Simulation summary

[ωB97M-V//ωB97X-D3(BJ)] gas-phase dissociation BH(OMe)2⁺ → B(OMe)2 + H⁺ (remark: not checked against measurements): 0 K dissociation energy = 7.83 eV